Calculated properties

Compound, Space group, System, Method, Remark, Result
monoclinic In2FeSi, P21, -, DFT-r2SCAN, -, largest atomic moment 2.05 μB; magnetisation 0.00 T; size of the spin polarisation at Fermi level 0.00 %; lead of parallel spins over the best other order -6 meV per magnetic atom
SrZr2NbN5, P-1, -, DFT-r2SCAN, -, density 6.02 g/cm³; energy above competing phases -1 meV/atom; cohesive energy 6.37 eV/atom
orthorhombic TiPd3O5, Cmmm, -, DFT-HSE06, -, theoretical band gap 1.1 eV
AgNiO3, Cmmm, (130) surface, DFT-r2SCAN, -, work function 4.9 eV
hexagonal Mo3Mg2O8, P63mc, -, r2SCANh, -, net moment 0.0 μB per atom
cubic Ir3Ge7, Im-3m, start: HSE06, G0W0 from HSE06 with spin-orbit coupling, -, margin of the class by G0W0 0.00 eV; inversion energy by G0W0 (negative if inverted) 0.00 eV; lasting inversion energy by G0W0 0.00 eV
GaV2O6, Cm, -, r2SCAN+U, the magnetic order is undecided, net moment 0.1 μB per atom
Fe7Al8, P4/mmm, "double counting: fixed, bands: r2scan, kelvin: 600", "r2SCAN+DMFT at 600 K with a fixed double counting, paramagnetic", -, paramagnet's gap by DMFT 0.0 eV
trigonal MgLaSi2, P-3m1, -, DFT-r2SCAN, -, net moment 0.0 μB per atom
monoclinic ZrHfFeS5, C2/m, -, r2SCAN+rVV10, -, volume 20 Å³ per atom
orthorhombic Be2GeON2, Cmc21, -, DFT-r2SCAN, -, energy of formation -1.4 eV per atom
monoclinic ScLaSr2O5, C2/m, -, DFT-r2SCAN, -, net moment 0.0 μB per atom
Ti6Ge5, Ibam, -, DFT-r2SCAN, -, density 6.19 g/cm³; energy above competing phases 15 meV/atom; cohesive energy 5.03 eV/atom; states at Fermi level 0.85 per eV per atom
tetragonal CeLiO2, P4/mmm, -, DFT-r2SCAN, -, largest atomic moment 0.76 μB; magnetisation 0.00 T; size of the spin polarisation at Fermi level 0.00 %; lead of parallel spins over the best other order -5 meV per magnetic atom
monoclinic BiP2O6F, P21/c, -, r2SCAN+rVV10, -, density 4.78 g/cm³; energy above competing phases -1 meV/atom; cohesive energy 5.03 eV/atom
cubic Zn3MgSe4, P-43m, -, DFT-r2SCAN, -, energy of formation -1.0 eV per atom